DFT results

According to PBEsol, a (110) thin film of TiMnIrZn (roughly 8 angstroms thick) has a density of electronic states g(E) within roughly 0.2 eV on either side of the Fermi level of 0.750 states/eV per atom, a spin polarization P close to the Fermi level of -43.72 % and a highest spin moment of any atom of 3.466 μB.